Simulation summary

| compound | symmetry | method | NLO coefficient d_powder [pm/V] | largest second-harmonic generation d coefficient for all-parallel polarisations [pm/V] | Miller's delta [pm/V] |
|---|---|---|---|---|---|
| S | No. 154 | r2SCAN | 0.27 | 0.39 | 0.003 |
| ordered Cd0.5Zn0.5S | No. 31 | r2SCAN | 6.40 | 12.8 | 0.073 |
| Mg2TiSnO6 | No. 146 | r2SCAN | 4.31 | 8.35 | 0.121 |
| Bi14MoO24 | No. 1 | r2SCAN | 1.23 | 2.13 | 0.017 |
| BiMg2ScO6 | R3 | r2SCAN | 7.49 | 10.6 | 0.196 |
| Ag3VSeS3 | R3m | r2SCAN | 5.30 | 9.93 | 0.051 |
| Y6MgSi2S14 | No. 143 | r2SCAN | 1.72 | 3.86 | 0.011 |
| LiMgAlH6 | No. 150 | r2SCAN | 0.33 | 0.47 | 0.016 |
| La3AgGeS7 | No. 173 | r2SCAN | 5.20 | 5.87 | 0.028 |
| wurtzite MgTe | - | r2SCAN | 5.25 | 9.35 | 0.085 |
| Al4C2SeS | No. 82 | r2SCAN | 8.85 | 12.1 | 0.059 |
| Na2PtS2 | No. 36 | r2SCAN | 14.5 | 25.6 | 0.141 |